First-principles data

Hartree-Fock gives AlGaN2 in P4/mmm (remark: doubtful: it includes the strain energy of another functional's geometry) an E_mix (ref. AlN and GaN, both Fm-3m) of 40.50 meV/atom.